Simulation summary

monoclinic HfO2 [P21/c], Cu on Hf's site, net spin 2 μB at charge -1 and 1 μB at charge -2, in a metastable form at charge -1
functional: hybrid DFT (HSE06)
remark: from an extrapolated curve; such barriers missed their lab check, and real ones can be far lower
electron capture barrier from Marcus theory (initial charge state -1): 1.83 eV

low quartz (SiO$_{2}$), S-vacancy pair ($\mathrm{S_{O}}$–$\mathrm{V_{O}}$), net spin 1 μB at charge +1 and 0 μB at charge 0, in a metastable form at charge +1
functional: HISS
remark: one charge is never the lowest (negative U); such barriers missed their lab check, and real ones can be far lower
Marcus barrier for valence-band hole capture by the 0 charge state: 0.30 eV

β-Si$_{3}$N$_{4}$, interstitial Si ($\mathrm{Si_{i}}$), net spin 0 μB at charge 0 and 1 μB at charge -1
functional: HISS
remark: the spin is unsure; a lower electronic state was found; one vibration describes it poorly; such barriers missed their lab check, and real ones can be far lower
electron capture barrier from Marcus theory (initial charge state 0): 0.05 eV

Si, Nb interstitial defect ($\mathrm{Nb_{i}}$), net spin 3 μB at charge +2 and 2 μB at charge +1
functional: HISS
remark: such barriers missed their lab check, and real ones can be far lower
electron capture barrier from Marcus theory (initial charge state +2): 2.25 eV
classical hole trapping barrier from configuration-coordinate potential energy curves, defect charge +1 before capture: 0.37 eV
Marcus barrier for valence-band hole capture by the +1 charge state: 0.35 eV

4H-SiC [P63mc], interstitial Ag, net spin 1 μB at charge +2 and 0 μB at charge +1, in a metastable form at charge +1
functional: HISS
remark: such barriers missed their lab check, and real ones can be far lower
Marcus barrier for valence-band hole capture by the +1 charge state: 0.16 eV

hexagonal La$_{2}$O$_{3}$, H interstitial defect ($\mathrm{H_{i}}$), net spin 1 μB at charge 0 and 0 μB at charge -1, in a metastable form at charge 0
functional: hybrid DFT (HSE06)
remark: one charge is never the lowest (negative U); the host also self-traps holes; such barriers missed their lab check, and real ones can be far lower
Marcus barrier for valence-band hole capture by the -1 charge state: 0.05 eV

beta-Ga$_{2}$O$_{3}$ [C2/m, #12], N interstitial defect ($\mathrm{N_{i}}$), net spin 0 μB at charge +3 and 1 μB at charge +2, in a metastable form at charge +3
functional: DFT (r2SCAN)
remark: the same atoms are lower as another defect; such barriers missed their lab check, and real ones can be far lower
electron capture barrier from Marcus theory (initial charge state +3): 0.31 eV

zinc-blende Si$_{0.5}$Ge$_{0.5}$, substitutional Co impurity at the Si site ($\mathrm{Co_{Si}}$), an ordered alloy, net spin 1 μB at charge 0 and 2 μB at charge -1
functional: DFT (r2SCAN)
remark: may be a broken-symmetry spin state; such barriers missed their lab check, and real ones can be far lower
electron capture barrier from Marcus theory (initial charge state 0): 0.95 eV
Marcus barrier for valence-band hole capture by the -1 charge state: 0.33 eV